Simulation summary

## Rb3CsC4N4 (Fmm2)
HSE results
mean distance from Cs to its 8 nearest neighbours: 3.354 Å

## Cs2KAg3C6 (C2/m)
r²SCAN results
mean distance from Cs to its 8 nearest neighbours: 3.396 Å
mean distance from K to its 8 nearest neighbours: 3.227 Å